Computed values

Compound, Space group, System, Theory, Result
CaCrTeO6, #163, -, r²SCAN, specific heat at constant volume at 298 K 0.515 J g⁻¹ K⁻¹
Zn5Te4S, #44, conduction electrons, r2SCAN + spin-orbit coupling, thermoelectric power (TEP) at 300 K with doping of 1e+18 per cubic centimetre -249 uV/K; thermoelectric power (TEP) at 300 K with doping of 1e+19 per cubic centimetre -92 uV/K; thermoelectric power (TEP) at 300 K with doping of 1e+20 per cubic centimetre -29 uV/K